Calculated properties

La4Y3Mg (P4/mmm) / r²SCAN / occupation n_5d per La atom 2.5 / La 5d-band center vs. EF (occupied states) -1.03 eV / occupation n_4f per La atom 0.1 / La 4f-band center vs. EF (occupied states) -0.63 eV / occupation n_4d per Y atom 1.8 / Y 4d-band center vs. EF (occupied states) -0.87 eV
TlCr2Cl6 (P21/m) / r2SCAN+U+rVV10 / occupation n_6s per Tl atom 2.0 / Tl 6s-band center vs. EF (occupied states) -4.78 eV / occupation n_6p per Tl atom 0.7 / occupation n_3d per Cr atom 4.5 / Cr 3d-band center vs. EF (occupied states) -3.44 eV / occupation n_3p per Cl atom 5.5
YAg4In (F-43m) / r²SCAN / occupation n_5p per In atom 2.8 / In 5p-band center vs. EF (occupied states) -2.28 eV
CoGe13Si17P (P1) / r²SCAN / occupation n_3p per Si atom 2.7 / band center ε_3p − E_VBM of occupied Si states -3.85 eV / occupation n_3p per P atom 3.6 / band center ε_3p − E_VBM of occupied P states -4.22 eV
Sc6TeSe3S2 (C2/m) / r²SCAN / occupation n_4p per Se atom 4.8 / Se 4p-band center vs. EF (occupied states) -4.93 eV / occupation n_3p per S atom 4.7 / S 3p-band center vs. EF (occupied states) -5.86 eV
BaSn2F11 (Cmmm) / r²SCAN / occupation n_2p per F atom 5.6 / band center ε_2p − E_VBM of occupied F states -1.38 eV
Ba6Pd2P (Pnnm) / r²SCAN / occupation n_5p per Ba atom 6.0 / Ba 5p-band center vs. EF (occupied states) -14.42 eV / occupation n_4d per Pd atom 9.7 / Pd 4d-band center vs. EF (occupied states) -2.92 eV / occupation n_3p per P atom 5.0 / P 3p-band center vs. EF (occupied states) -2.07 eV
C22H38Cl2O8P2Pt (P-1) / r2SCAN+rVV10 / occupation n_3p per P atom 2.4 / band center ε_3p − E_VBM of occupied P states -4.43 eV / occupation n_2p per O atom 4.4 / band center ε_2p − E_VBM of occupied O states -4.02 eV / occupation n_3p per Cl atom 5.5 / band center ε_3p − E_VBM of occupied Cl states -2.10 eV
Sc2Pd9In (P4/mmm) / r²SCAN / occupation n_5p per In atom 1.9 / In 5p-band center vs. EF (occupied states) -3.71 eV
Ti2Al4C5 (R-3m) / r²SCAN / occupation n_3d per Ti atom 2.6 / Ti 3d-band center vs. EF (occupied states) -3.20 eV / occupation n_3p per Al atom 1.5 / occupation n_2p per C atom 3.7 / C 2p-band center vs. EF (occupied states) -2.99 eV
LiSrGdSe3 (C2/m) / r2SCAN+rVV10 / occupation n_5d per Gd atom 1.9 / occupation n_4f per Gd atom 7.1 / band center ε_4f − E_VBM of occupied Gd states -4.51 eV / occupation n_4p per Se atom 5.0 / band center ε_4p − E_VBM of occupied Se states -1.73 eV
HfZr6Bi2 (P-62m) / r²SCAN / occupation n_5d per Hf atom 3.3 / Hf 5d-band center vs. EF (occupied states) -1.64 eV / occupation n_4d per Zr atom 3.1 / Zr 4d-band center vs. EF (occupied states) -1.68 eV / occupation n_6s per Bi atom 1.6 / Bi 6s-band center vs. EF (occupied states) -11.84 eV
Ti5NbFe4 (P4/mmm) / r²SCAN / occupation n_3d per Ti atom 2.9 / Ti 3d-band center vs. EF (occupied states) -2.33 eV / occupation n_4d per Nb atom 4.5 / Nb 4d-band center vs. EF (occupied states) -1.87 eV / occupation n_3d per Fe atom 7.0 / Fe 3d-band center vs. EF (occupied states) -2.12 eV
KGdSiTe4 (P21) / r2SCAN+rVV10 / occupation n_3p per K atom 6.0 / band center ε_3p − E_VBM of occupied K states -13.97 eV / occupation n_5d per Gd atom 1.8 / occupation n_4f per Gd atom 7.1 / band center ε_4f − E_VBM of occupied Gd states -5.24 eV / occupation n_3p per Si atom 2.5
Sr6N3BrF2 (P-3m1) / r²SCAN / occupation n_2p per N atom 4.9 / band center ε_2p − E_VBM of occupied N states -0.34 eV / occupation n_4p per Br atom 5.7 / band center ε_4p − E_VBM of occupied Br states -4.11 eV / occupation n_2p per F atom 5.8 / band center ε_2p − E_VBM of occupied F states -6.01 eV
Ba2Pt6SiAs (R-3m) / r²SCAN / occupation n_4s per As atom 1.5 / As 4s-band center vs. EF (occupied states) -12.90 eV / occupation n_4p per As atom 3.8 / As 4p-band center vs. EF (occupied states) -4.98 eV